Computed values

1. KBaNb2O6 (Fm-3m): r2SCAN meta-GGA shear elastic modulus 114 GPa, Young's modulus 285 GPa